First-principles data

1. amorphous In-Ga-Zn oxide (In:Ga:Zn = 1:1:2), Zn atom (bonded to 3 O; to 4 O without the defect; 2.53 Å from the defect) at an O vacancy (charge +2; the missing O was bonded to 1 In and 3 Zn; nearest metals In at 2.1 Å, Zn at 2.3 Å, Zn at 2.5 Å, Zn at 2.8 Å and Ga at 3.4 Å): DFT-r2SCAN (remark: such values missed their lab check; a learned potential made the glass) C_Q(⁶⁷Zn) 49.9 MHz, electric field gradient asymmetry parameter 0.37
2. one N atom replacing one O atom in amorphous In-Zn oxide (In:Zn atomic ratio 1:1), O site with Zn–O = 1.95 Å and In–O = 2.05, 2.11 Å before defect formation: DFT-r2SCAN (remark: a learned potential made the glass; not checked against measurements, and a related check on crystals missed; a single hole may be bound too weakly; one site in one model) effective electron–electron correlation energy U -0.33 eV